Calculated properties

In5Al2P6As (space group Imm2), Zn substitutional on Al (next to 4 P), 1 in 4; WC (remark: doubtful: it includes the strain energy of another functional's geometry); substitution energy E_sub: 1.40 eV
ordered In0.25Ga0.25Al0.5Sb0.25As0.75 (space group Pm); GGA-PBEsol; bulk modulus B: 60 GPa
CsPbBr3 (space group I4/mcm), (100) surface, 8.3 Å film; DFT-LDA; calculated lowest direct bandgap: 2.499 eV
Al4PAs2Sb (space group P3m1); PET-MAD-S 1.6 (machine-learned potential); bulk modulus B: 66 GPa
Sn4In3SbSe10 (space group Pm); revPBE (remark: doubtful: it includes the strain energy of another functional's geometry); ΔH_f: -0.35 eV/atom
ordered InP0.5Sb0.5 (space group R-3m), Sn substitutional on Sb, 14.3% Sn; GGA-PBEsol; average DOS within approximately ±0.4 eV of the Fermi level: 0.436 states/eV per atom
InScNP (11-20) surface (space group R3m), 3.8 Å film; GGA-PBE; calculated lowest direct bandgap: 1.975 eV
ZrSnSe4 (zirconium tin selenide) (space group P2/m), 2D sheet, 2 layers; GGA-PBE; E_vac − E_F: 5.77 eV
Li2NbBiO6 (space group R3); GGA-PBE; mass density: 5.547 g/cm³; average nearest-neighbor distance: 2.030 Å; unit cell dimension a: 5.405 Å; length of lattice vector c: 14.62 Å; mean bond length at the Nb site for 3-fold coordination: 1.909 Å; mean bond length at the Bi site for 3-fold coordination: 2.088 Å
intermetallic VZn3 (space group Pm-3m), Ga substitutional on Zn, 1 in 24; PET-OMAD-S (machine-learned potential); substitution energy E_sub: -0.57 eV
chalcopyrite CuGaS2 (space group I-42d), (110) surface, 5.7 Å film; PET-MAD-S 1.6 (machine-learned potential); surface energy: 0.55 J/m^2
Sn4As3 (tin arsenide) (space group R-3m), neutral vacancy on the As sublattice (site 1 of 2), 28-atom cell; DFT-LDA; average DOS within approximately ±0.4 eV of the Fermi level: 0.334 states/eV per atom